Rb2ZrTe3O12 in R-3m, #166; r2SCAN; average Bader volume of Rb: 28.8 Å3; average Bader volume of Zr: 9.9 Å3; average Bader volume of Te: 8.3 Å3; average Bader volume of O: 15.1 Å3
La5YN5 in C2/m, #12; r2SCAN; elastic constant C11: 196 GPa; elastic constant C12: 64.0 GPa; elastic constant C13: 61.0 GPa; elastic constant C22: 192 GPa; elastic constant C23: 60.0 GPa; elastic constant C33: 188 GPa
Ba3Ca3Mn2N8 in P212121, #19; r2SCAN; μ_0M_s: 0.087 T
CaAgTi(PO4)3 in R3c, #161; r2SCAN; E_above_hull: 100 meV/atom; cohesion energy: 5.34 eV/atom; calculated density: 3.36 g cm⁻³
V6WRu5 in Cmmm, #65; r2SCAN; DOS at the Fermi level: 0.90 per eV per atom
Mg2Cu2SbAs in Pm, #6; r2SCAN; average net Bader charge per Mg atom: 1.62 e; average net Bader charge per Cu atom: -0.56 e; average net Bader charge per Sb atom: -0.97 e; average net Bader charge per As atom: -1.16 e
BaRhP in P213, #198; r2SCAN; reflectance trough wavelength: 750 nm; dip reflectance: 39 %
MoMnCo6 in Pmm2, #25; r2SCAN; V/N: 12 Å3/atom